Cd3BN3 (P4/mmm, no. 123) (+2% uniaxial strain along [100], other dimensions held) was studied in SevenNet-l3i5 (machine-learned potential), where its energy relative to the unstrained cell equals 2.536 meV/atom and its uniaxial stress, positive in tension equals 2.861 GPa.
Within PET-OMat-S (machine-learned potential), the V-Al compound VAl (P-6m2, no. 187) (+4.5% biaxial strain in the (0001) plane, other dimensions held) is found to have an energy relative to the unstrained cell of 54.95 meV/atom and a mean in-plane stress, positive in tension of 11.50 GPa.
sodium arsenide (Na3As) (Fm-3m, no. 225) (-1.5% uniaxial strain along [110], other dimensions held) was studied in optB88-vdW, where its energy relative to the unstrained cell equals 0.828 meV/atom and its uniaxial stress, positive in tension equals -0.859 GPa.
A 2D form of Cr2F3Cl3 (+0.8% uniaxial strain in its plane, at right angles to a shortest lattice vector) was studied in MACE-MPA-0 (machine-learned potential), where its energy relative to the unstrained cell equals 0.304 meV/atom and its uniaxial stress, positive in tension equals 0.334 N/m.
In3PAsBi (Pm) (-0.8% biaxial strain in the (001) plane) was studied in SevenNet-0 (machine-learned potential), where its energy relative to the unstrained cell equals 0.677 meV/atom and its mean in-plane stress, positive in tension equals -0.429 GPa.
VCo2NiSi2 (P21/m) (+1% uniaxial strain along [001], other dimensions held) was studied in PET-OMat-S (machine-learned potential), where its energy relative to the unstrained cell equals 1.209 meV/atom and its uniaxial stress, positive in tension equals 3.336 GPa.
Within PBE+D4, ordered In0.25Ga0.75N (P3m1, no. 156) (-2% uniaxial strain along [0001]) is found to have an energy relative to the unstrained cell of 4.750 meV/atom and a uniaxial stress, positive in tension of -5.965 GPa.
the La-Ir-Sn compound La2IrSn4 (Amm2, no. 38) (+3% biaxial strain in the (010) plane) was studied in SevenNet-0 (machine-learned potential), where its energy relative to the unstrained cell equals 11.40 meV/atom and its mean in-plane stress, positive in tension equals 2.066 GPa.
Within MACE-MPA-0+D3(BJ) (machine-learned potential), Ti3AlN (Pm-3m) (+3% uniaxial strain along [110], other dimensions held) is found to have an energy relative to the unstrained cell of 10.98 meV/atom and a uniaxial stress, positive in tension of 8.265 GPa.
AlB2P3 (P3m1, no. 156) (+1% uniaxial strain along [0001], other dimensions held) was studied in PBE, where its energy relative to the unstrained cell equals 1.362 meV/atom and its uniaxial stress, positive in tension equals 3.059 GPa.
Within SevenNet-0 (machine-learned potential), calcium ruthenium oxide (Ca2RuO4) (Cmce, no. 64) (+1.5% uniaxial strain along [010]) is found to have an energy relative to the unstrained cell of 0.660 meV/atom and a uniaxial stress, positive in tension of 1.095 GPa.
Within PET-OMAD-S (machine-learned potential), β-Si3N4 (+4.5% shear strain between [0001] and [11-20]) is found to have an energy relative to the unstrained cell of 5.949 meV/atom and a shear stress of 4.097 GPa.
Cd2OS (P3m1, no. 156) (+3.6% biaxial strain in the (0001) plane, other dimensions held) was studied in PET-OMat-S+D3(BJ) (machine-learned potential), where its energy relative to the unstrained cell equals 23.27 meV/atom and its mean in-plane stress, positive in tension equals 4.631 GPa.
sinoite (Si2N2O) (+1% biaxial strain in the (100) plane) was studied in PBEsol, where its energy relative to the unstrained cell equals 1.931 meV/atom and its mean in-plane stress, positive in tension equals 2.810 GPa.
Within CHGNet 0.3.0 (machine-learned potential), ScMg2Se3F (P-6m2, no. 187) (-3% biaxial strain in the (0001) plane) is found to have an energy relative to the unstrained cell of 13.72 meV/atom and a mean in-plane stress, positive in tension of -3.951 GPa.
Within MACE-MPA-0+D3(BJ) (machine-learned potential), bismuth telluride (Bi2Te3) (R-3m, no. 166) (+2.4% biaxial strain in the (0001) plane) is found to have an energy relative to the unstrained cell of 6.283 meV/atom and a mean in-plane stress, positive in tension of 1.177 GPa.
Within PET-MAD-S 1.6 (machine-learned potential), Pb4SSeTe2 (Pmm2, no. 25) (+0.8% biaxial strain in the (001) plane) is found to have an energy relative to the unstrained cell of 0.935 meV/atom and a mean in-plane stress, positive in tension of 0.590 GPa.
In2S3 (R-3m) (+1.5% biaxial strain in the (0001) plane) was studied in r2SCAN+rVV10, where its energy relative to the unstrained cell equals 4.620 meV/atom and its mean in-plane stress, positive in tension equals 2.208 GPa.
Within PET-OMat-S (machine-learned potential), MgAl (R-3m) (-3% uniaxial strain along [1-100], other dimensions held) is found to have an energy relative to the unstrained cell of 5.308 meV/atom and a uniaxial stress, positive in tension of -3.053 GPa.
A sheet of ZrS2 (+4% uniaxial strain along a shortest lattice vector) was studied in r²SCAN, where its energy relative to the unstrained cell equals 14.13 meV/atom and its uniaxial stress, positive in tension equals 2.832 N/m.
Within SevenNet-l3i5 (machine-learned potential), cubic EuTiO3 (+1% biaxial strain in the (001) plane) is found to have an energy relative to the unstrained cell of 2.530 meV/atom and a mean in-plane stress, positive in tension of 3.264 GPa.
Within PBE, ordered Zr0.5Ti0.5O2 (I-4m2, no. 119) (+1.5% biaxial strain in the (001) plane) is found to have an energy relative to the unstrained cell of 4.307 meV/atom and a mean in-plane stress, positive in tension of 3.681 GPa.
TiSiO4 (Cmmm, no. 65) (+1.6% uniaxial strain along [100]) was studied in rigid-ion Morse (force field), where its energy relative to the unstrained cell equals 2.357 meV/atom and its uniaxial stress, positive in tension equals 4.916 GPa.
chromium cobalt nickel boride (CrCoNi2B4) (Pm, no. 6) (+1.5% biaxial strain in the (001) plane) was studied in MACE-MPA-0 (machine-learned potential), where its energy relative to the unstrained cell equals 4.098 meV/atom and its mean in-plane stress, positive in tension equals 5.368 GPa.